Simulation summary

Q: What does optB86b-vdW give for a parallel bilayer of MoSi2N4 in AbBcBbA AbBcBbA stacking (vertical pressure P_z = 8 GPa, site labels in bottom-up order, uppercase anions) (remark: not checked against measurements)?
A: The energy (enthalpy) relative to AbBcBbA BcCaCcB stacking is 212.70 meV per unit cell and the interlayer spacing between the facing atomic planes is 2.977 Å.